V$_{2}$IrRh$_{5}$ (I4/mmm) by PET-OMAD-S (machine-learned potential) => shear modulus (Hill average) 172.2 GPa, Young's modulus (Hill average) 428.1 GPa, highest zone-centre vibration of the computed cell 277.6 cm⁻¹, energy of mixing from VIr3 and VRh3 in the Pm-3m structure -3.343 meV/atom, Poisson's ratio (Hill average) 0.243, longitudinal speed of sound in a polycrystal 6.334 km/s
CaYSe$_{2}$ (P4/mmm) by PET-OMAD-S (machine-learned potential) => shear modulus (Hill average) 35.32 GPa, Young's modulus (Hill average) 90.84 GPa, elastic constant C11 111.1 GPa, elastic constant C12 77.89 GPa, elastic constant C13 21.95 GPa, elastic constant C33 170.4 GPa
BaRaCaSeO$_{6}$ (F-43m) by PET-MAD-S 1.6 (machine-learned potential) => shear modulus (Hill average) 81.21 GPa, Young's modulus (Hill average) 198.2 GPa, elastic constant C11 229.3 GPa, elastic constant C12 62.25 GPa, elastic constant C44 79.71 GPa, Poisson's ratio (Hill average) 0.220
LaInAl$_{2}$N$_{4}$ (I-4) by GGA-PBEsol => shear modulus (Hill average) 39.16 GPa, Young's modulus (Hill average) 106.1 GPa, elastic constant C11 237.7 GPa, elastic constant C12 111.8 GPa, elastic constant C13 133.1 GPa